Compound & Symmetry & Theory & Distance to the next valence band [eV] \\
\hline
Ba$_{4}$Sb$_{2}$O$_{9}$ & P6$_{3}$/mmc & DFT (r2SCAN) & 0.00 \\
perovskite RhNdO$_{3}$ & Pnma & DFT (r2SCAN) & 0.17 \\
KAc(NH2)4 & C2/c & DFT (r2SCAN) & 0.04 \\
gallium(III) arsenate (GaAsO$_{4}$) & Cmcm & DFT (r2SCAN) & 0.18 \\
PtCsIO$_{6}$ & P312 & DFT (r2SCAN) & 0.12 \\
C$_{14}$H$_{9}$CuN$_{6}$S & P-1 & r2SCAN+rVV10 & 0.30 \\
CaSr$_{2}$Cs$_{3}$Br$_{9}$ & P-3m1 & r2SCAN+rVV10 & 0.00 \\
NaBr3 & Pnma & r2SCAN+rVV10 & 0.00 \\
AuLuPbS$_{3}$ & Cmcm & DFT (r2SCAN) & 0.30 \\
Sc2(SeO3)3 & P63/m & DFT (r2SCAN) & 0.00 \\
Ba3(SeO3)2Br2 & C2/c & DFT (r2SCAN) & 0.00 \\
C$_{15}$H$_{13}$ClO$_{4}$ & P-1 & r2SCAN+rVV10 & 0.00 \\